DFT results

| Formula | Symmetry | lab value | Functional | E_f [eV atom⁻¹] |
|---|---|---|---|---|
| AgCu2F6 | C2/m | - | DFT (r2SCAN) | -1.7 |
| hexagonal Sn₃Ca₂O₈ | P6₃mc, no. 186 | - | DFT (r2SCAN) | -2.3 |
| tetragonal AlKTe₂ | I4/mcm, no. 140 | - | r2SCAN+rVV10 | -1.0 |
| rhombohedral NbGaF₆ | R3̄, no. 148 | - | DFT (r2SCAN) | -2.9 |
| U2Ru2Sn | P4/mbm | - | DFT (r2SCAN) | -0.4 |
| monoclinic MoO₂Br₂ | Cc, no. 9 | MoO2Br2 (phase not stated): formation enthalpy = -148.6 kcal/mol (298 K) | r2SCAN+rVV10 | -1.4 |
| monoclinic BaMo₂O₁₂P₂ | P2₁/c, no. 14 | - | DFT (r2SCAN) | -2.5 |
| tetragonal AcOCl | P4/nmm, no. 129 | - | DFT (r2SCAN) | -3.5 |
| hexagonal Nb₄BaO₁₁ | P6₃22, no. 182 | - | DFT (r2SCAN) | -3.0 |
| trigonal GeSb₄Te₄ | P3̄m1, no. 164 | - | r2SCAN+rVV10 | -0.1 |
| SrVTeO6 | P312 | - | DFT (r2SCAN) | -2.2 |
| trigonal RhBiTeO₆ | P3̄1c, no. 163 | - | DFT (r2SCAN) | -1.2 |
| rhombohedral Cr₃Al₂CoS₈ | R3m, no. 160 | - | DFT (r2SCAN) | -1.1 |
| trigonal Zn₂MgAs₂ | P3̄m1, no. 164 | - | DFT (r2SCAN) | -0.4 |
| tetragonal CaSr₄Se₅ | I4/mmm, no. 139 | - | r2SCAN+rVV10 | -2.4 |
| orthorhombic ZrAs₂ | Pnma, no. 62 | - | DFT (r2SCAN) | -1.0 |